First-principles data

Task: estimate the PBEsol on HSE06 geometries result for N on O's site in InGaZnO4 in P2/m (Ga and Zn ordered in rows, charge 0, spin 1/2, on the O site with 2 Ga and 2 Zn at a mean 2.03 Å, about Cs symmetry, nucleus: O with 1 Zn at 2.00 Å and 3 In at 2.15 to 2.16 Å, 2.93 Å from the atom with the most spin).
Answer: a_iso(¹⁷O) -7.89 MHz, anisotropic ¹⁷O hyperfine coupling constant b (A∥ = a + 2b) -5.74 MHz, ¹⁷O quadrupole coupling constant 0.21 MHz and atomic spin population (Voronoi partitioning) 0.034 electrons

Q: What does PBE0-D3(BJ)//ωB97X-D3(BJ) give for the gas-phase dissociative electron attachment e⁻ + SbH2(OiPr) → SbH(OiPr) + H⁻ (remark: not checked against measurements)?
A: The thermochemical reaction threshold ΔE(0 K) is 2.03 eV.

Task: estimate the ωB97M-V//ωB97X-D3(BJ) result for the gas-phase dissociation ZnPh⁻ → Zn + Ph⁻ (remark: not checked against measurements).
Answer: dissociation energy at 0 K 1.09 eV

Task: estimate the HSE06 on r2SCAN geometries result for an H atom (of a hydroxyl; nearest O at 0.977 and 2.08 Å; its O has Ga at 1.95 Å (which has 4 O), Ga at 1.99 Å (5 O)) at interstitial H (charge +1; as a hydroxyl; nearest metals Ga at 2.5 Å, Ga at 2.5 Å, Zn at 2.6 Å, Zn at 2.9 Å and Ga at 3.1 Å) in amorphous GaZnO_x (Ga/Zn = 5/1) (remark: such values missed their lab check, which had only other elements; a learned potential made the glass).
Answer: electric quadrupole coupling constant C_Q of the ²H nucleus 0.262 MHz and quadrupolar asymmetry 0.04

Task: estimate the r2SCAN+rVV10 result for the reaction GeH4(g) → GeH3* + H* (dissociative adsorption) at two bonded surface atoms (bare Si and bare Si) on hydrogen-passivated silicon (110) surface outside the reaction site (1.25 nm² slab cell).
Answer: bond distance of the new Ge-Si bond in the product state 2.39 Å and bond distance of the new H-Si bond in the product state 1.50 Å

Task: estimate the r2SCAN ΔSCF on r2SCAN+rVV10 geometries result for a C atom (bonded to 3 H and C) of gaseous trifluoroacetylacetone (enol) (Htfac) (isolated molecule).
Answer: C 1s binding energy (referenced to the vacuum level, calibrated to one measured line) 291.72 eV, C 1s core-level shift with respect to C bound to 4 H atoms in gaseous CH4 0.88 eV, initial-state component of the C 1s binding energy shift with respect to C coordinated by 4 H atoms in gaseous CH4 1.45 eV and C 1s BE shift due to final-state effects, referenced to C with 4 bonded H neighbors in CH4 vapor -0.57 eV

Q: What does PBEsol (partly with r2SCAN force constants) + T-matrix and Boltzmann transport give for a Be_Si center in zinc blende Ge0.5Si0.5 (modeled as ordered, q = -2 defects at 1E20/cm³, no phonon scattering by electrons or holes) (remark: the same calculation in r2SCAN missed its lab check on dopants that give free carriers; the change in the bonds probably reaches beyond the atoms calculated; the real, disordered material conducts heat much less well)?
A: The avg. phonon-defect relaxation rate 1/τ_def (f = 0.5 THz) is 0.0060 ns⁻¹, the avg. phonon-defect relaxation rate 1/τ_def (f = 1 THz) is 0.098 ns⁻¹, the avg. phonon-defect relaxation rate 1/τ_def (f = 1.5 THz) is 0.58 ns⁻¹, the avg. phonon-defect relaxation rate 1/τ_def (f = 2 THz) is 3.4 ns⁻¹, the avg. phonon-defect relaxation rate 1/τ_def (f = 3 THz) is 25 ns⁻¹ and the avg. phonon-defect relaxation rate 1/τ_def (f = 4 THz) is 18 ns⁻¹.

Task: estimate the ωB97M-V/SMD//B3LYP-D4 with no outer waters result for the [BF3(H2O)] species in an aqueous medium (tetrahedral configuration, multiplicity 1).
Answer: WBO(B–F) 0.76 and WBI(B–OH₂) 0.55